Simulation summary

La₇InAl₇AsO₂₄ in P1 / r²SCANh / cell volume per atom: 11.3 Å^3/atom